DFT results

## bixbyite In2O3, complex formed by zinc substituting for indium and nitrogen substituting for oxygen (Zn_In–N_O), charge -1, spin 1/2, on the In site with 6 O at a mean 2.19 Å, about C1 symmetry, nucleus: In with 1 N at 2.16 Å and 5 O at 2.18 to 2.24 Å, 2.16 Å from the atom with the most spin
r2SCAN on HSE06 geometries results
remark: the sign means little, as η is near 1
¹¹⁵In nuclear quadrupole coupling constant: -173 MHz

## amorphous In-Ga-Zn oxide (In:Ga:Zn = 2:1:3), O atom (bonded to 3 In and 1 Zn; 3.32 Å from the defect) at an O vacancy (charge 0; the missing O was bonded to 2 In and 1 Zn; nearest metals In at 1.7 Å, In at 2.2 Å, Zn at 2.4 Å, In at 3.0 Å and In at 3.1 Å)
HSE06 on r2SCAN geometries results
remark: such values missed their lab check; a learned potential made the glass
oxygen-17 quadrupolar coupling C_Q: -3.30 MHz

## hydroxylated m-HfO2(001) at a bridging OH coverage of 7.6 nm⁻², surface O atom (bonded to 2 Hf, and to Mo of the adsorbate; 0.1 Å below the adsorbate-free surface's top heavy atom) beside intact adsorbed MoF6, coverage 0.95 per nm²
PBEsol ΔSCF on r2SCAN+rVV10 geometries results
remark: its lab check passed, but had no case like this; at best metastable, as a reacted form is lower
binding energy Eb of the oxygen 1s level with respect to the vacuum level of the surface without adsorbates (calibrated to one measured line): 536.35 eV
oxygen 1s core-electron binding energy shift (ΔCEBE) from the same level in the substrate: 0.94 eV

## alpha-quartz GeO2 [P3121], P on Ge's site next to a vacancy of O, charge -1, C1 symmetry, local vibrational mode: the 2nd highest of 7, mainly a stretch of O-P
r2SCAN results
normalized kinetic energy distribution (KED) weight in the mode for a neighboring O atom 1.55 Å away from the defect's P: 0.65
mode kinetic energy fraction on the defect P: 0.19
normalized kinetic energy distribution (KED) weight in the mode for a neighboring O atom 1.48 Å away from the defect's P: 0.04

## a-InGaZnO (In:Ga:Zn = 10:1:1), In atom (neighbours O at 2.10, 2.17, 2.18, 2.20, 2.33 and 2.49 Å; nearest metal Zn at 3.01 Å; 2.93 Å from the defect) at interstitial H (charge +1; as a hydroxyl; nearest metals Zn at 2.5 Å, In at 2.8 Å, In at 2.9 Å, In at 3.0 Å and In at 3.0 Å)
HSE06 on r2SCAN geometries results
remark: such values missed their lab check, which had only other elements; a learned potential made the glass; the structure isn't a minimum in HSE06; includes a lasting rearrangement of the glass
C_Q(¹¹⁵In): 139 MHz
EFG asymmetry parameter η: 0.68

## tin-doped InSb (F-43m) with a dopant concentration of 9.0×10²⁰ atoms/cm³ (6.25% of the indium replaced), periodic array of neutral dopants, at the undoped r2SCAN+rVV10 lattice, no spin-orbit coupling
LAK on r2SCAN geometries results
remark: not checked against measurements; the sampled k-points may miss some valleys
Fermi energy measured from the bottom of the conduction band: 0.941 eV

## CHOH* → COH* + H* on Al/Cu-terminated η2-CuAl(001) (axes b < c < a)
optB88-vdW//rev-vdW-DF2 results
remark: the same calculation in rev-vdW-DF2 missed its lab check
intrinsic activation energy of the surface step, from the adsorbed reactant: 1.58 eV

## regular Si-Si bond with added 2 H near the interface of SiO2 on relaxed Si0.25Ge0.75(001), 0.7 Å into the Si0.25Ge0.75 from interface 2
r2SCAN results
remark: one site in one model; shallow levels aren't counted
charge state stable throughout the band gap of Si0.25Ge0.75: 0.00 e